DFT results

optB88-vdW//rev-vdW-DF2 run on Al(N(CH3)2)I on the Al-terminated Al3Ta(110) surface (remark: the same calculation in rev-vdW-DF2 missed its lab check) finished: formation energy (reference states: Al(s), CH4(g), NH3(g), HI(g), H2(g)) = -1.39 eV
PBEsol ΔSCF on r2SCAN+rVV10 geometries run on a-HfO2 (6.7 OH/nm²), N atom (bonded to 2 H and N; accepting an H bond from O, donating an H bond to O) of intact adsorbed N2H4, adsorbed at an areal density of 0.84/nm² (remark: its lab check passed, but had no case like this; one small patch, and a learned potential made the glass) finished: N 1s core-level binding energy (CLBE, from the surface's pre-adsorption vacuum level, aligned to one measured peak) = 405.37 eV
ωB97M-V//ωB97X-D3(BJ) run on ionizing collision of an electron with a free YH molecule yielding Y + H⁺ + 2e (remark: not checked against measurements; an atom's spin-orbit lowering may be too small) finished: thermochemical threshold at 0 K = 16.25 eV
r2SCAN+rVV10 run on 2×1-reconstructed (100) face of silicon with each row consisting of identically oriented NH2–Si–Si–H dimers, gain peak (mostly the bend of NH bonded to Mo and Si) in the infrared difference spectrum (after less before, reacting groups only, field normal to the surface, 20 cm-1 line width) of the step N-H* + MoO2Cl2 → N-MoO2Cl* + HCl, 1.2 nm² surface cell (remark: the product may have lower forms) finished: vibrational frequency in the harmonic approximation = 1160 1/cm
r2SCAN+rVV10 run on β-Si3N4(0001) with 6.0 NH2/nm² and 6.0 NH/nm², band of the Si-N stretch of NH2 bonded to Si (mixed with the motion of the slab's own bonds; one mode per cell) at the reacting site after the step N-H* + Hf(NMe2)4 → N-Hf(NMe2)3* + HNMe2, 1.5 nm² surface cell (remark: the product may have lower forms) finished: mean length of the bonds involved in the stretch = 1.712 Å, bond-parallel Cartesian force constant k∥ between the two bonded atoms = 21.7 eV/Å², contrib. of named motion to band = 52 %
RPBE//rev-vdW-DF2 run on the reaction TaI* → Ta* + I* on N-terminated ε-TaN(10-11) finished: forward barrier Ea,fwd, referenced to the adsorbed reactant = 0.72 eV
HISS run on SiO2 on Si0.5Ge0.5(001) strained to the silicon lattice, Si dangling bond (backed by two Si and one Ge, a model of the Pb1 centre) near the interface, 1.0 Å into the Si0.5Ge0.5 from interface 1, total charge 0, reaction: Si• + H2 → Si-H + H (remark: one path at one site in one model; the same calculation in HSE06 missed its lab check) finished: energy barrier from the initial state to the transition state = 1.20 eV, reverse barrier = 0.17 eV, reaction energy, ΔE = 1.03 eV
r²SCAN run on monoclinic Ga2O3, Bi_Ga, defect charge 0, Ga site with CN = 6, host d(Ga–O) = 1.94–2.07 Å (remark: such values missed their lab check, which had only other elements) finished: initial-state Ga 2p core-level shift (CLS) in binding energy vs. pristine bulk, mean over 2 atoms 3.2 Å from the defect centre = -0.01 eV, average initial-state Ga 2p core-level shift (CLS, binding-energy scale) from pristine bulk for 2 atoms in the shell 3.3 Å from the defect center, lower in value of the shell's 2 environments = 0.01 eV, initial-state ΔEB(Ga 2p) w.r.t. perfect crystal (avg. of 2 atoms at r = 3.3 Å from defect center, higher-valued of 2 site types at this r) = 0.10 eV, Ga 2p binding energy shift from the defect-free crystal in the initial-state approximation, for one atom 3.4 Å from the defect centre (lower value of 2 site types at this distance) = -0.05 eV, initial-state Ga 2p core-level binding energy shift relative to the pristine crystal for an atom 3.4 Å from the defect center (higher value of 2 inequivalent site types at that distance) = 0.04 eV, initial-state Ga 2p core-level shift ΔEB with respect to the perfect crystal for the atom at 4.5 Å from the defect centre = 0.17 eV
ωB97M-V//PBE0-D3(BJ) run on gas-phase reaction AlH2F → AlH + HF (remark: this method missed its lab check) finished: reaction enthalpy ΔrH at T = 298 K = 294.7 kJ mol⁻¹
DFT-LDA run on orthorhombic Pca2_1 HfO2 with Al and Si on 6.25% and 3.12% of the cation sites and compensating V_O on 1.56% of the O sites, unstressed, disorder represented by a single Hf29Al2SiO63 quasirandom cell (remark: not checked against measurements; uncertain, as one strain is very soft) finished: B_VRH = 219 GPa, G_VRH = 82 GPa
ωB97X-D3(BJ) run on gaseous AlCl2(NHtBu)⁻, doublet, anion of: (tert-butylamido)dichloroaluminium finished: maximum Hirshfeld spin population ρs(Cl) = 0.08, Hirshfeld spin population on the tert-butylamido ligand = 0.10
RPBE//rev-vdW-DF2 run on H/RuAl(100) (adatom, Al-terminated surface, preadsorbed CH3 at 7.4 nm⁻²), supercell area of 1.07 nm² (remark: the same calculation in rev-vdW-DF2 missed its lab check on clean surfaces) finished: E_form (ref. H2(g)) = -0.21 eV, shift in adsorption energy vs. the clean surface (positive if weaker) = -0.04 eV
r2SCAN+rVV10//rev-vdW-DF2 run on H-transfer step from adsorbed CH3CH2C to the Ru(0001) surface, CH3CH2C* → CH3CHC* + H* (remark: the same calculation in rev-vdW-DF2 missed its lab check) finished: forward barrier Ea,fwd, referenced to the adsorbed reactant = 0.31 eV
DD-RSH-CAM run on ZrO2 in P42/nmc, Ga on Zr's site finished: shortest Ga–O bond length, q = +1 = 1.86 Å, magnitude of the Ga displacement from its lattice site for defect charge +1 = 0.47 Å, shortest Ga–O bond length, q = -1 = 1.90 Å, magnitude of the Ga displacement from its lattice site for defect charge -1 = 0.00 Å, shortest Ga–O bond length, q = -3 = 2.41 Å, magnitude of the Ga displacement from its lattice site for defect charge -3 = 0.00 Å
RPBE//rev-vdW-DF2 run on elementary step MoO(OH)Br2* + * → MoOBr2* + OH* on Si-terminated Mo3Si(110) (remark: this method puts whole depositions too far uphill) finished: ΔE_rxn (species adsorbed separately) = -0.20 eV
LAK on r2SCAN geometries run on amorphous InGaO_x (In/Ga = 1/5), O atom (neighbours Ga at 1.83 Å (which has 4 O), Ga at 1.85 Å (4 O), In at 2.18 Å (5 O); 3.12 Å from the defect) at an O vacancy (charge +1; the missing O was bonded to 1 In and 2 Ga; nearest metals Ga at 2.1 Å, In at 2.1 Å, Ga at 2.6 Å, Ga at 2.9 Å and Ga at 3.4 Å) (remark: a learned potential made the glass; it may ionize in a larger cell; this form is never the stable one in HSE06) finished: s-orbital spin population in the atom's PAW sphere = 0.007 electrons, α minus β p-electron population in the atom's PAW sphere = 0.016 electrons